DFT results

- Al1 Co1 Mn1 Ta1 [No. 216], ε_biax = +2.4% in the (110) plane: PET-OMat-S+D3(BJ) (machine-learned potential) energy relative to the unstrained cell 19.00 meV/atom, mean in-plane stress, positive in tension 9.457 GPa
- Co6 Fe1 Pt7 [No. 12], ε_biax = +3% in the (001) plane: EAM (force field) energy relative to the unstrained cell 18.32 meV/atom, mean in-plane stress, positive in tension 7.329 GPa
- MnNi10 [C2/m], +2.4% uniaxial strain along [010]: MEAM (force field) energy relative to the unstrained cell 2.863 meV/atom, uniaxial stress, positive in tension 3.531 GPa
- VCd3 [Pm-3m], -1.5% uniaxial strain along [110], other dimensions held: MACE-MPA-0 (machine-learned potential) (remark: not the ground state) energy relative to the unstrained cell 1.486 meV/atom, uniaxial stress, positive in tension -1.654 GPa
- NaZrPO5 [C2/c], +3.6% biaxial strain in the (001) plane: MACE-MPA-0 (machine-learned potential) energy relative to the unstrained cell 15.76 meV/atom, mean in-plane stress, positive in tension 5.099 GPa
- hexagonal-diamond Ge [P63/mmc], +3% biaxial strain in the (11-20) plane: DFT (r2SCAN) energy relative to the unstrained cell 20.18 meV/atom, mean in-plane stress, positive in tension 4.648 GPa
- Cu2SiSe3 [Cc], +3% biaxial strain in the (100) plane: PET-OMat-S (machine-learned potential) energy relative to the unstrained cell 15.21 meV/atom, mean in-plane stress, positive in tension 3.645 GPa
- Hg2 Mg5 S4 Se3 [No. 160], +4.5% biaxial (11-20) strain at constant perpendicular cell length: PET-MAD-S 1.6+D3(BJ) (machine-learned potential) energy relative to the unstrained cell 35.23 meV/atom, mean in-plane stress, positive in tension 4.672 GPa
- Al1 Ga4 N1 P4 [No. 160], ε_biax = -3% in the (0001) plane: DFT-PBEsol energy relative to the unstrained cell 22.60 meV/atom, mean in-plane stress, positive in tension -6.904 GPa
- Co3 Ni1 Zr2 [No. 166], ε_biax = +1.5% in the (10-10) plane: PET-OMAD-S (machine-learned potential) energy relative to the unstrained cell 5.875 meV/atom, mean in-plane stress, positive in tension 4.619 GPa
- tetragonal indium(II) telluride [No. 140], ε_biax = -0.8% in the (100) plane: DFT (r2SCAN) energy relative to the unstrained cell 0.657 meV/atom, mean in-plane stress, positive in tension -0.404 GPa
- Be3 Cd5 S7 Te1 [No. 8], -2% strain applied along the [010] axis: MACE-MPA-0 (machine-learned potential) energy relative to the unstrained cell 1.552 meV/atom, uniaxial stress, positive in tension -1.127 GPa
- FeZn13 [C2/m], +1.2% biaxial strain in the (001) plane: DFT (r2SCAN) (remark: doubtful) energy relative to the unstrained cell 2.302 meV/atom
- As2 B1 In2 Sb1 [No. 44], -0.5% strain applied along the [100] axis: PET-MAD-S 1.6 (machine-learned potential) energy relative to the unstrained cell 0.208 meV/atom, uniaxial stress, positive in tension -0.384 GPa
- Co3 Si5 W1 [No. 119], ε_biax = -0.8% in the (001) plane: GFN1-xTB (tight binding) energy relative to the unstrained cell 1.118 meV/atom, mean in-plane stress, positive in tension -1.480 GPa
- Ag2 Co1 Cu2 [No. 139], +2% biaxial (001) strain at constant perpendicular cell length: EAM (force field) energy relative to the unstrained cell 8.467 meV/atom, mean in-plane stress, positive in tension 4.620 GPa
- RhC6N6H3 [No. 162], ε_biax = -2.4% in the (0001) plane: rVV10 energy relative to the unstrained cell 0.771 meV/atom, mean in-plane stress, positive in tension -0.399 GPa
- Pb3SnS4 [C2/c], -1.5% uniaxial strain along [001]: DFT-PBEsol energy relative to the unstrained cell 1.070 meV/atom, uniaxial stress, positive in tension -0.833 GPa
- Co1 Mn1 Ni2 [No. 47], ε_biax = +1.5% in the (001) plane: MACE-MPA-0 (machine-learned potential) energy relative to the unstrained cell 6.133 meV/atom, mean in-plane stress, positive in tension 5.645 GPa
- Ba2 O6 U1 Zn1 [No. 225], ε_biax = +1.5% in the (001) plane: r2SCAN+rVV10 energy relative to the unstrained cell 3.358 meV/atom, mean in-plane stress, positive in tension 2.368 GPa
- Al5 Cr2 V2 [No. 71], ε_biax = +1% in the (001) plane: PET-OMat-S (machine-learned potential) energy relative to the unstrained cell 1.985 meV/atom, mean in-plane stress, positive in tension 2.224 GPa
- GaIn3AlN5 [R3m], -2.25% uniaxial strain along [11-20]: GFN1-xTB (tight binding) energy relative to the unstrained cell 2.477 meV/atom, uniaxial stress, positive in tension -2.197 GPa
- Cd5 Hg3 Se6 Te2 [No. 160], +0.75% strain applied along the [1-100] axis: Stillinger-Weber (force field) energy relative to the unstrained cell 0.308 meV/atom, uniaxial stress, positive in tension 0.456 GPa
- Cu4 Ge2 Hg1 S2 Se6 Zn1 [No. 8], +3% biaxial (001) strain at constant perpendicular cell length: DFT-PBEsol energy relative to the unstrained cell 17.58 meV/atom, mean in-plane stress, positive in tension 4.207 GPa